First-principles data

DFT (PBE) predicts that a (112̄0)-oriented EuGe2-type CaSi₂ surface (thickness t = 11.6 Å) has a work function φ of 4.21 eV.